Computed values

formula	case	theory	remark	ΔΦe, positive for increasing effective work function [eV]
Ru on Al's site in a stack of amorphous Al2O3 between Ru(0001) electrodes	2.0 Å from the electrode's outer plane at interface 1, at a site bonded to 3 O + 2 Ru, 10.5×10¹³ per cm²	LAK	one site in one model; only its sign was checked against measurements	0.47
interstitial F in a stack of amorphous HfO2 between Ti3AlC(001) electrodes	1.7 Å from the electrode's outer plane at interface 1, 7.2×10¹³ per cm²	LAK	one site in one model; only its sign was checked against measurements	-0.01
N vacancy in a stack of monoclinic HfO2(010) between TiN(001) electrodes with 3.7 more O per nm²	in the electrode's outer plane at interface 1, at a site bonded to 5 Ti, 9.4×10¹³ per cm²	HSE06	one site in one model; only its sign was checked against measurements	0.12
substitutional F at the O site in an amorphous Al2O3 stack between TaN(001) electrodes with 4.8 extra O/nm²	2.1 Å from the electrode's outer plane at interface 1, at a site bonded to 2 Al + 1 Ta, 8.0×10¹³ per cm²	HSE06	one site in one model; only its sign was checked against measurements	-0.17
W vacancy in a stack of orthorhombic Hf0.5Zr0.5O2 between W(001) electrodes with 6.0 more O per nm²	in the electrode's outer plane at interface 1, at a site bonded to 2 O + 6 W, 7.5×10¹³ per cm²	PBEsol	one site in one model; includes another atom's leaving its site; includes a wider rearrangement of the stack; another form of the defect shifts it differently; only its sign was checked against measurements	-0.18
N-for-O substitution in a monoclinic ZrO2(010) stack with TiN(001) electrodes on both sides	3.4 Å from the electrode's outer plane at interface 1, in the monoclinic ZrO2, at a site bonded to 1 Ti + 2 Zr, 9.2×10¹³ per cm²	LAK	one site in one model; the defect moves or rebonds away from this site; another form of the defect shifts it differently; includes a wider rearrangement of the stack; only its sign was checked against measurements	0.33
Si on Hf's site in a stack of monoclinic HfO2(010) between Pt(111) electrodes	3.2 Å from the electrode's outer plane at interface 1, in the monoclinic HfO2, at a site bonded to 7 O, 9.4×10¹³ per cm²	r2SCAN	one site in one model; the defect moves or rebonds away from this site; only its sign was checked against measurements	-0.13
Al_Ti in the TiN(001)/a-SiO2/TiN(001) stack with 1.7 excess O per nm²	in the electrode's outer plane at interface 1, at a site bonded to 5 N, 8.6×10¹³ per cm²	r2SCAN	one site in one model; only its sign was checked against measurements	-0.01
Cl on O's site in a stack of monoclinic HfO2(010) between W(110) electrodes	1.9 Å from the electrode's outer plane at interface 1, at a site bonded to 1 Hf + 2 W, 9.4×10¹³ per cm²	HSE06	one site in one model; includes another atom's leaving its site; only its sign was checked against measurements	0.01
O_N in an MIM capacitor (orthorhombic Hf0.5Zr0.5O2 insulator, TiN(111) electrodes)	3.5 Å inside the electrode from interface 1, at a site bonded to 6 Ti, 6.3×10¹³ per cm²	HSE06	one site in one model; the oxide holds a little charge at the Fermi level; run without spin; only its sign was checked against measurements	0.00
O on N's site in a stack of amorphous HfO2 and amorphous SiO2 between TiN(001) electrodes with 1.7 more O per nm²	4.2 Å inside the electrode from interface 1 (with the amorphous HfO2), at a site bonded to 6 Ti, 8.6×10¹³ per cm²	PBEsol	one site in one model; only its sign was checked against measurements	0.00
N vacancy in a stack of amorphous HfO2 sandwiched between TaN(001) electrodes	in the electrode's outer plane at interface 1, at a site bonded to 1 Hf + 5 Ta, 8.0×10¹³ per cm²	PBEsol	one site in one model; only its sign was checked against measurements	-0.09
Ti on Si's site in a stack of amorphous SiO2 between Mo(110) electrodes with 1.8 more O per nm²	2.5 Å from the electrode's outer plane at interface 1, at a site bonded to 4 O, 8.9×10¹³ per cm²	LAK	one site in one model; includes another atom's leaving its site; includes a wider rearrangement of the stack; only its sign was checked against measurements	0.21
V_O in TiN(001)/a-Al2O3/TiN(001) with 5.2 additional O/nm²	1.9 Å from the electrode's outer plane at interface 1, at a site bonded to 2 Al + 1 Ti, 8.6×10¹³ per cm²	r2SCAN	one site in one model; includes a wider rearrangement of the stack; only its sign was checked against measurements	-0.64
O-vacancy defect in a sandwich of Pt(111), amorphous SiO2 and Pt(111)	3.8 Å from the electrode's outer plane at interface 1, in the amorphous SiO2, at a site bonded to 2 Si, 9.9×10¹³ per cm²	HSE06	one site in one model; includes a wider rearrangement of the stack; run without spin; only its sign was checked against measurements	0.03
an N vacancy in a stack of amorphous Ta2O5 between TiN(001) electrodes	in the electrode's outer plane at interface 1, at a site bonded to 1 Ta + 5 Ti, 8.6×10¹³ per cm²	HSE06	one site in one model; the oxide holds a little charge at the Fermi level; only its sign was checked against measurements	-0.01
N-for-O substitution in the amorphous Al2O3 layer of an W(110)-electrode stack	1.4 Å from the electrode's outer plane at interface 1, at a site bonded to 1 Al + 3 W, 8.8×10¹³ per cm²	PBEsol	one site in one model; only its sign was checked against measurements	0.07
Al on Mo's site in a stack of monoclinic HfO2(010) between Mo(110) electrodes with 5.6 more O per nm²	in the electrode's outer plane at interface 1, at a site bonded to 9 Mo + 2 O, 9.4×10¹³ per cm²	r2SCAN	one site in one model; only its sign was checked against measurements	-0.02
interstitial H in a stack of amorphous Al2O3 between Mo(110) electrodes with 6.2 more O per nm²	3.3 Å inside the electrode from interface 1, 8.9×10¹³ per cm²	r2SCAN	one site in one model; only its sign was checked against measurements	-0.03